Computed values

formula & space group & case & theory & remark & result \\
\hline
Cu$_{3}$Ni & I4/mmm & neutral H in an interstitial position, 32-atom cell & HSE & - & density of states within about 0.4 eV of the Fermi level 0.268 states/eV per atom \\
SnMgGe$_{2}$O$_{6}$ (001) surface & C2/c & 10.7 Å film & r2SCAN+rVV10 & - & electron affinity 3.16 eV \\
ScBN$_{2}$ (11$\bar{2}$0) surface & P3m1 & 4.6 Å film & GGA-PBEsol & - & electron affinity 1.97 eV \\
CoRu$_{5}$Mo & P3m1 & - & PBEsol+DMFT & - & largest lasting moment of a d shell in the paramagnet 0.588 μB; largest instantaneous moment of a d shell 1.763 μB \\
Sr & Im-3m & (111) surface, 10.8 Å film & r²SCAN & - & surface energy 0.45 J/m² \\
WNa$_{3}$O$_{4}$Cl & P4/nmm & P atom occupying an O lattice site, 1 in 16 & WC & - & theoretical widest gap near the Fermi level 2.100 eV; theoretical gap between filled and empty levels 0.359 eV \\
ZrI$_{2}$Cl & Amm2 & neutral I-site vacancy (site 3 of 3), 32-atom cell & HSE06+D3(BJ) & - & theoretical widest gap near the Fermi level 0.366 eV; theoretical gap between filled and empty levels 0.000 eV \\
LaRuGe3 & I4mm & As substituting for Ge (5-fold site), 1 in 15 & rev-vdW-DF2 & doubtful: it includes the strain energy of another functional's geometry & substitution energy -0.44 eV \\
In$_{7}$N$_{2}$PAs$_{4}$ & Imm2 & neutral In-site vacancy (site 5 of 7), 28-atom cell & r2SCANh & doubtful: a missing or small moment may come from starting with too little spin, or none & net spin moment of the cell 0.000 μB; largest spin moment on one atom 0.000 μB \\
Pt$_{3}$S$_{2}$Se$_{2}$Te$_{2}$ & C2/m & - & PET-MAD-S 1.6 (machine-learned potential) & doubtful: it relaxed to a cell whose proportions differ from the given one's by over 8% & bulk modulus 30 GPa \\
Pb$_{3}$CoZr$_{5}$ & P6$_{3}$/mcm & Cu atom occupying a Co lattice site, 1 in 4 & rev-vdW-DF2 & - & density of states within about 0.4 eV of the Fermi level 0.889 states/eV per atom \\
Ni$_{2}$Nb & I4/mmm & - & r2SCAN+rVV10 & - & density of states within about 0.2 eV of the Fermi level 0.505 states/eV per atom; mean Fermi velocity 3.791 10⁵ m/s \\
Hf4O & C2/c & W substituting for Hf (14-fold site), 1 in 24 & optB88-vdW & - & density of states within about 0.4 eV of the Fermi level 0.635 states/eV per atom \\
BiAg$_{3}$Se$_{4}$ & Pmn2$_{1}$ & neutral Ag-site vacancy (site 1 of 2), 32-atom cell & GGA-PBEsol & doubtful: the cells may differ in a second way, such as a distortion that only some of them made, so their differences needn't come from the stated change & density of states within about 0.4 eV of the Fermi level 0.628 states/eV per atom \\
GaMg$_{2}$Ge (010) surface & P2$_{1}$/m & 7.9 Å film & HSE & - & density of states within about 0.2 eV of the Fermi level 0.334 states/eV per atom \\
Pd$_{5}$Sc$_{4}$Ca (110) surface & P4/mmm & 9.4 Å film & DFT-LDA & doubtful: it includes the strain energy of another functional's geometry & surface energy 1.42 J/m² \\